DFT results

When a neutral Zn vacancy (4-fold site) in LaZn3Si in I4mm, No. 107 (25-atom cell, chemical potentials of the pure elements) is calculated with HSE06 (remark: doubtful: it includes the strain energy of another functional's geometry), the E_form is 1.43 eV.

We ran PET-OMat-S (machine-learned potential) on Ge5S2Se2Te in R3m, No. 160 and found that its Hill-averaged shear modulus GH is 19.68 GPa, its VRH Young's modulus is 49.55 GPa, its elastic stiffness c11 is 80.01 GPa, its elastic stiffness c12 is 24.92 GPa, its elastic stiffness c13 is 25.41 GPa and its elastic stiffness c33 is 31.58 GPa.

We ran SCAN+rVV10 on a neutral P vacancy (next to 3 Ag, 1 Cd and 3 La) in LaAgCdP2 in P3m1, No. 156 (cell size N_atoms = 45) (remark: doubtful) and found that its total spin magnetic moment of the cell is 0.250 μB and its maximum site-projected spin moment is 0.026 μB.

We ran r2SCAN+D3(BJ) on C substituting for O (3-fold site) in SrSnO3 in Imma (1 in 18) and found that its total spin magnetic moment of the cell is 2 μB and its maximum site-projected spin moment is 1.243 μB.